Al8P7As [R3] / PBE / volume per atom: 19.4 A^3/atom